First-principles data

| formula | symmetry | functional | remark | formation energy [eV per atom] |
|---|---|---|---|---|
| Nb5Ta2 | I4/mmm | SevenNet-0 (machine-learned potential) | - | -0.01 |
| AuS | Fm-3m | HSE06+D3(BJ) | doubtful: it includes the strain energy of another functional's geometry | 0.21 |
| GaAlCoLa | Cmc21 | DFT (r2SCAN) | - | -0.47 |
| PbTl2MoWO8 | R3m | DFT-PBEsol | - | -1.71 |